When a (100) film of Ba2OHI (about 12 Å thick (on the ordered crystal's own axes), with Sr for the outermost Ba) is calculated with HSE06 hybrid DFT, the theoretical band gap is 4.2 eV. We ran r2SCAN-L on Ba2Bi (I4/mmm) and found that its density of states within about 0.4 eV of the Fermi level is 0.553 states/eV per atom.